Calculated properties

formula & case & theory & remark & rising-edge energy at 0.25 Mb in the O K-edge absorption spectrum [eV] & center of gravity of the O K-edge absorption from 528 to 548 eV [eV] & energy position of peak 1 of 5 in the O K-edge X-ray absorption near-edge structure [eV] & energy of the 2nd of 5 maxima in the oxygen K-edge X-ray absorption spectrum [eV] & O K-edge XAS peak energy E_peak (3rd of 5) [eV] & O K-edge XANES peak energy (peak 4 of 5) [eV] \\
\hline
low-density a-InGaZnO₄ model with ρ = 5.24 g·cm⁻³ & O atom (neighbours Ga at 1.81 Å (which has 4 O), Zn at 2.01 Å (4 O), In at 2.08 Å (5 O)), quenched structure 8, no defects, broadening of 1 eV, energy axis shifted so the ZnO peak matches experiment & r2SCAN with a full core hole & such values missed their lab check; a learned potential made the glass & 531.71 & 538.60 & 534.4 & 536.7 & 538.4 & 542.5 \\